DFT results

Sc<sub>5</sub>AsSe<sub>4</sub> (I4/m); DFT (r2SCAN); density: 5.01 g/cm³; energy above competing phases: 14 meV/atom; cohesive energy: 5.11 eV/atom; states at Fermi level: 0.59 per eV per atom
Cu<sub>64</sub>B (Fm-3m), spin polarization neglected; DFT (r2SCAN); density: 9.12 g/cm³; cohesive energy: 3.90 eV/atom; states at Fermi level: 0.277 per eV per atom
Ga<sub>2</sub>PtBa<sub>3</sub> (Pnma); DFT (r2SCAN); density: 5.96 g/cm³; energy above competing phases: 86 meV/atom; cohesive energy: 3.48 eV/atom; states at Fermi level: 0.89 per eV per atom
SrZnSe<sub>2</sub>O<sub>6</sub> (P2<sub>1</sub>/c); DFT (r2SCAN); density: 4.30 g/cm³; energy above competing phases: -3 meV/atom; cohesive energy: 4.17 eV/atom [measured: SrZnSe2O6 (monoclinic): density 4.35 g/cm³ (calculated from X-ray cell)]
Ir<sub>5</sub>TiSc<sub>2</sub>B<sub>2</sub> (P4/mbm); DFT (r2SCAN); density: 13.67 g/cm³; energy above competing phases: -30 meV/atom; cohesive energy: 7.05 eV/atom; states at Fermi level: 0.24 per eV per atom
SnRh<sub>8</sub>K<sub>7</sub>Rb<sub>16</sub>Cl<sub>48</sub> (Cm); HSEsol; density: 2.77 g/cm³; energy above competing phases: 19 meV/atom
RhSc<sub>17</sub>Cu<sub>18</sub>O<sub>36</sub> (P-3m1); r²SCANh; density: 4.73 g/cm³; energy above competing phases: 3 meV/atom
CrCa<sub>2</sub>O<sub>4</sub> (Pbca); r²SCAN+U; density: 3.96 g/cm³; energy above competing phases: 29 meV/atom
Y<sub>4</sub>C<sub>5</sub> (Pbam); r²SCAN+rVV10; density: 4.81 g/cm³; energy above competing phases: 3 meV/atom; cohesive energy: 6.70 eV/atom; states at Fermi level: 0.35 per eV per atom
Cu(NH<sub>3</sub>)<sub>2</sub>(C<sub>2</sub>N<sub>3</sub>)<sub>2</sub> (P2<sub>1</sub>/c); r²SCAN+rVV10; density: 1.86 g/cm³; energy above competing phases: 222 meV/atom; cohesive energy: 4.56 eV/atom
Ba4Ag4Ge2Te9 (Pbam); DFT (r2SCAN); density: 6.04 g/cm³; energy above competing phases: -19 meV/atom; cohesive energy: 3.51 eV/atom
AlCo<sub>2</sub>Y<sub>2</sub> (Immm); DFT (r2SCAN); density: 5.60 g/cm³; energy above competing phases: 9 meV/atom; cohesive energy: 4.53 eV/atom; states at Fermi level: 0.42 per eV per atom
Zr<sub>3</sub>Sc<sub>2</sub>Ge<sub>4</sub> (P2<sub>1</sub>/c); DFT (r2SCAN); density: 6.13 g/cm³; energy above competing phases: 24 meV/atom; cohesive energy: 5.42 eV/atom; states at Fermi level: 0.59 per eV per atom
Ni<sub>4</sub>DyP<sub>3</sub> (P4/mmm); DFT (r2SCAN); density: 7.81 g/cm³; energy above competing phases: 22 meV/atom; states at Fermi level: 0.56 per eV per atom
InSc<sub>2</sub>C (P6<sub>3</sub>/mmc); DFT (r2SCAN); density: 4.85 g/cm³; energy above competing phases: 4 meV/atom; cohesive energy: 5.20 eV/atom; states at Fermi level: 0.26 per eV per atom
Ni<sub>4</sub>La<sub>3</sub>Si<sub>4</sub> (Immm); DFT (r2SCAN); density: 6.24 g/cm³; energy above competing phases: 11 meV/atom; cohesive energy: 5.21 eV/atom; states at Fermi level: 0.78 per eV per atom
ZrPtCu4 (F-43m); DFT (r2SCAN); density: 11.16 g/cm³; energy above competing phases: -31 meV/atom; cohesive energy: 4.92 eV/atom; states at Fermi level: 0.24 per eV per atom
Ag<sub>2</sub>BaSiS<sub>4</sub> (I222); DFT (r2SCAN); density: 4.56 g/cm³; energy above competing phases: -27 meV/atom; cohesive energy: 4.09 eV/atom
ZnCd<sub>2</sub>Se<sub>2</sub>S (Cmc2<sub>1</sub>); r²SCAN+rVV10; density: 5.31 g/cm³; energy above competing phases: 22 meV/atom; cohesive energy: 2.92 eV/atom
PbTl<sub>2</sub>Sb (Pbcm); r²SCAN+rVV10; density: 9.90 g/cm³; energy above competing phases: 49 meV/atom; cohesive energy: 2.64 eV/atom; states at Fermi level: 0.35 per eV per atom
Sc<sub>5</sub>TeSe<sub>5</sub> (C2/m); DFT (r2SCAN); density: 4.92 g/cm³; energy above competing phases: 70 meV/atom; cohesive energy: 4.97 eV/atom; states at Fermi level: 0.46 per eV per atom
Cu<sub>3</sub>Ni<sub>6</sub>Co<sub>2</sub> (R-3m); DFT (r2SCAN); density: 9.27 g/cm³; energy above competing phases: 34 meV/atom; cohesive energy: 4.44 eV/atom; states at Fermi level: 0.77 per eV per atom
Ti11ReB24 (R-3m); DFT (r2SCAN); density: 5.29 g/cm³; energy above competing phases: 38 meV/atom; cohesive energy: 6.79 eV/atom; states at Fermi level: 0.23 per eV per atom
Pt<sub>5</sub>Ba<sub>7</sub> (C2/m); r²SCAN+rVV10; density: 7.76 g/cm³; energy above competing phases: 35 meV/atom; cohesive energy: 4.57 eV/atom; states at Fermi level: 0.48 per eV per atom